crystal	case	method	remark	C_Q (e²qQ/h) of ¹⁷O [MHz]
amorphous InGaZnO$_{4}$ quenched at 270 K/ps	O atom (bonded to 1 In, 2 Ga and 1 Zn; 3.89 Å from the defect) at interstitial H (charge +1; as a hydroxyl; nearest metals Zn at 2.5 Å, Ga at 2.6 Å, In at 2.6 Å, Zn at 2.9 Å and In at 3.1 Å)	HSE06 on r2SCAN geometries	such values missed their lab check; a learned potential made the glass; the sign means little, as η is near 1	2.29